Compound & Symmetry & Functional & Result \\
\hline
Al₅O₃(PO₄)₃ & C2, monoclinic & HSE06 & calculated least direct gap 6.93 eV \\
GaVO₄ & C2/m, monoclinic & r2SCANh & calculated least direct gap 3.58 eV; calculated band gap with spin-orbit coupling 3.47 eV; density 4.56 g/cm³; energy above competing phases 26 meV/atom \\